{"compound": "gas-phase dissociation Ru(chd)(CO)⁺ → Ru(chd) + CO⁺", "system": "chd: 1,3-cyclohexadiene", "method": "ωB97M-V//ωB97X-D3(BJ)", "remark": "not checked against measurements", "E_diss at 0 K [eV]": 9.74}
{"compound": "gas-phase dissociation MoMe3⁺ → MoMe2⁺ + CH3", "method": "ωB97M-V//ωB97X-D3(BJ)", "remark": "not checked against measurements", "E_diss at 0 K [eV]": 2.39}
{"compound": "fragmentation pathway [H₃PO₄]⁺ → HOPO₂OH + [H]⁺ (gas phase)", "system": "parent molecule: phosphoric acid", "method": "ωB97M-V//ωB97X-D3(BJ)", "remark": "not checked against measurements", "E_diss at 0 K [eV]": 7.82}
{"compound": "gas-phase dissociation AlMe2(hfac)⁻ → AlMe2⁻ + hfac", "system": "hfac: hexafluoroacetylacetonato", "method": "ωB97M-V//ωB97X-D3(BJ)", "remark": "not checked against measurements", "E_diss at 0 K [eV]": 7.44}
{"compound": "gas-phase dissociation C2F5CN⁺ (much stretched) → C2F5 + CN⁺", "system": "parent molecule: pentafluoropropionitrile", "method": "ωB97M-V//ωB97X-D3(BJ)", "remark": "not checked against measurements; DFT may falsely share the charge between the ion's pieces", "E_diss at 0 K [eV]": 6.56}
{"compound": "the gas-phase dissociation PdCl2(PMe3)⁺ → PdCl2⁺ + PMe3", "method": "ωB97M-V//ωB97X-D3(BJ)", "remark": "not checked against measurements", "E_diss at 0 K [eV]": 4.99}
{"compound": "removal of one neutral chlorine atom from gaseous OsOCl⁻ to leave OsO⁻", "method": "ωB97M-V//ωB97X-D3(BJ)", "remark": "not checked against measurements; spin-contaminated", "E_diss at 0 K [eV]": 4.83}
{"compound": "gas-phase dissociation TiCp2Cl2⁻ → TiCpCl2 + Cp⁻", "method": "ωB97M-V//ωB97X-D3(BJ)", "remark": "not checked against measurements", "E_diss at 0 K [eV]": 2.46}
{"compound": "removal of one neutral fluorine atom from MoF₂(NH₂)⁺ in vacuum to leave MoF(NH₂)⁺", "method": "ωB97M-V//ωB97X-D3(BJ)", "remark": "not checked against measurements", "E_diss at 0 K [eV]": 4.80}
{"compound": "gas-phase dissociation SiH(OEt)⁺ → Si(OEt) + H⁺", "method": "ωB97M-V//ωB97X-D3(BJ)", "remark": "not checked against measurements", "E_diss at 0 K [eV]": 8.37}
{"compound": "gas-phase dissociation Ir(iPr-amd)(CO)2⁺ → Ir(CO)2 + iPr-amd⁺ (rearranged)", "system": "iPr-amd: N,N'-diisopropylacetamidinato", "method": "ωB97M-V//ωB97X-D3(BJ)", "remark": "not checked against measurements", "E_diss at 0 K [eV]": 2.73}
{"compound": "gas-phase dissociation Zn(tBu)2⁻ → Zn(tBu) + tBu⁻", "method": "ωB97M-V//ωB97X-D3(BJ)", "remark": "not checked against measurements; the ion is at best metastable", "E_diss at 0 K [eV]": 2.29}
{"compound": "the gas-phase dissociation HfBr(NMe2)2⁻ → Hf(NMe2)2 + Br⁻", "method": "ωB97M-V//ωB97X-D3(BJ)", "remark": "not checked against measurements", "E_diss at 0 K [eV]": 1.66}
{"compound": "reaction W(CO)(NH₃)⁺(g) → W(NH₃)(g) + CO⁺(g)", "method": "ωB97M-V//ωB97X-D3(BJ)", "remark": "not checked against measurements", "E_diss at 0 K [eV]": 9.80}
{"compound": "removal of a neutral NC₄H₈ fragment from SiH₃(NC₄H₈)⁺ in vacuum to leave SiH₃⁺", "system": "ligand: pyrrolidino", "method": "ωB97M-V//ωB97X-D3(BJ)", "remark": "not checked against measurements", "E_diss at 0 K [eV]": 4.02}
{"compound": "the gas-phase dissociation Co(OMe)⁺ → Co + OCH3⁺ (rearranged)", "method": "ωB97M-V//ωB97X-D3(BJ)", "remark": "not checked against measurements", "E_diss at 0 K [eV]": 2.59}
{"compound": "the gas-phase dissociation Hf(NH2)(NMe2)⁺ → Hf(NH2)⁺ + NMe2", "method": "ωB97M-V//ωB97X-D3(BJ)", "remark": "not checked against measurements; spin-contaminated", "E_diss at 0 K [eV]": 4.01}
{"compound": "gas-phase dissociation ZrCl3(OSiH3)⁺ → ZrCl3 + SiH3O⁺ (rearranged)", "method": "ωB97M-V//ωB97X-D3(BJ)", "remark": "not checked against measurements", "E_diss at 0 K [eV]": 0.91}
{"compound": "gas-phase dissociation MeCpH⁺ → C5H5 (SMILES [C]1=CC=CC1) + CH3⁺", "system": "parent molecule: 1-methylcyclopentadiene", "method": "ωB97M-V//ωB97X-D3(BJ)", "remark": "not checked against measurements", "E_diss at 0 K [eV]": 6.52}
{"compound": "gas-phase dissociation AlH(OMe)2⁺ → Al(OMe)2 + H⁺", "method": "ωB97M-V//ωB97X-D3(BJ)", "remark": "not checked against measurements", "E_diss at 0 K [eV]": 7.48}
{"compound": "gas-phase dissociation AlMe2(OAc)⁺ → AlMe(OAc)⁺ + CH3", "method": "ωB97M-V//ωB97X-D3(BJ)", "remark": "not checked against measurements", "E_diss at 0 K [eV]": 0.77}
{"compound": "fragmentation pathway [NiF₃]⁺ → NiF₂ + [F]⁺ (gas phase)", "method": "ωB97M-V//ωB97X-D3(BJ)", "remark": "not checked against measurements; a ground state's spin is unsure", "E_diss at 0 K [eV]": 5.63}
{"compound": "gas-phase dissociation FeCpH(CO)⁻ → FeH(CO) + Cp⁻", "method": "ωB97M-V//ωB97X-D3(BJ)", "remark": "not checked against measurements", "E_diss at 0 K [eV]": 2.34}
{"compound": "the gas-phase dissociation POCl⁻ → PO + Cl⁻", "method": "ωB97M-V//ωB97X-D3(BJ)", "remark": "not checked against measurements", "E_diss at 0 K [eV]": 1.52}